Computed values

We ran HSE on Al1 Ga2 In1 Sb4 (space group C2/m) and found that its ΔEf is 0.1 eV per atom.
We ran HSE on I6 Mn1 Na2 Sn1 (space group R3) and found that its theoretical E_gap is 2.6 eV.
We ran GGA-PBEsol on Al1 As1 Ga2 N2 (space group Imm2) and found that its bulk modulus B0 is 128 GPa.
When Na1 S1 Sb1 Se1 (space group R3m) is calculated with LDA, the ΔEf is -0.7 eV per atom.
When Ga1 In2 N5 Y2 (space group R-3m) ((10-10) biaxial strain, ε∥ = -2.25%, ε⊥ = 0) is calculated with GGA-PBEsol, the lowest optical phonon frequency at Γ (imaginary shown as negative) is 71.94 cm^-1.
We ran r²SCAN on RuAuF6 (space group R-3) (remark: not the ground state) and found that its average volume per atom is 15 Å3/atom.
When Ce2 Co1 Fe3 P4 (space group C222) is calculated with GGA-PBEsol, the average distance between Co and its 4 nearest neighbours is 2.191 Å.
When Hg3 S5 Se3 Zn5 (space group P3m1) ((0001) in-plane biaxial strain of +1.2%) is calculated with PET-OMAD-S (machine-learned potential) (remark: without LO-TO splitting), the highest optical phonon frequency at Γ is 319 cm^-1.
When SrPt3Cu2 (space group P6/mmm) is calculated with WC+SOC, the theoretical E_gap is 0.0 eV.
When B2 Co1 Re1 (space group Amm2) is calculated with HSE, the average volume per atom is 9 Å3/atom.
We ran GGA-PBEsol on B2 Na1 Nb1 O6 (space group R-3) (remark: doubtful) and found that its directionally averaged hole effective mass (harmonic mean) is 1.905 m_e.
We ran LDA on Mg1 Sc2 Se4 (space group R-3m) and found that its average volume per atom is 26 Å3/atom.
We ran r²SCAN+D3(BJ) on K2 S1 Se5 Sn2 (space group P1) and found that its average volume per atom is 30 Å3/atom.
When Ag1 Ni1 P1 (space group P4/nmm) is calculated with PBEsol+DMFT, the max. long-lived d moment (PM state) is 0.078 Bohr magnetons, the largest equal-time local magnetic moment of any d shell is 1.003 Bohr magnetons and the mass enhancement m*/m is 1.180.
We ran r²SCAN on Br1 C1 Ca2 I1 N2 (space group Cm) (remark: without LO-TO splitting) and found that its highest optical phonon frequency at Γ is 2053 cm^-1.
We ran rVV10 on Hf1 S1 Se7 Sn3 (space group P3m1) ((0001) in-plane biaxial strain of -2.4%) and found that its lowest optical phonon frequency at Γ (imaginary shown as negative) is 14.49 cm^-1.
When Ba6 Hf1 O8 (space group Fm-3m) is calculated with r²SCAN+rVV10, the average volume per atom is 21 Å3/atom.
We ran MACE-MPA-0 (machine-learned potential) on ordered Zn0.75Cd0.25O2 (space group R-3) and found that its ΔEf is -0.8 eV per atom.
We ran r²SCAN+D3(BJ)-ATM on F2 H1 K3 (space group Immm) and found that its directionally averaged hole effective mass (harmonic mean) is 2.455 m_e.
When Cu6TaVTe8 (space group P-4m2) is calculated with r²SCAN, the ΔEf is -0.3 eV per atom.
When Be4 Cd1 S1 Se4 (space group Imm2) is calculated with PET-OMAD-S (machine-learned potential), the VRH shear modulus G is 40.76 GPa, the Hill-averaged Young's modulus is 102.6 GPa, the Poisson's ratio from the Hill-averaged bulk and shear moduli is 0.259, the polycrystalline longitudinal sound velocity is 5.256 km s⁻¹, the S-wave velocity of the polycrystalline material is 2.997 km s⁻¹ and the Debye temperature ΘD from the average sound velocity is 377.2 K.
When marcasite-type RuN2 is calculated with PBEsol+DMFT, the max. long-lived d moment (PM state) is 0.117 Bohr magnetons, the largest equal-time local magnetic moment of any d shell is 1.464 Bohr magnetons and the mass enhancement m*/m is 1.184.
When InGa6N4Sb3 (space group Cm) is calculated with GGA-PBEsol (remark: without LO-TO splitting), the highest optical phonon frequency at Γ is 707 cm^-1.
When Nb2Ru3In (space group P4/mmm) is calculated with r²SCAN, the crystallographic density Dx is 10.43 g/cm³, the average distance from each atom to its closest neighbor is 2.716 Å, the unit-cell parameter a is 3.185 Å, the lattice parameter c is 9.475 Å and the mean Nb-site bond distance (CN = 8) is 2.713 Å.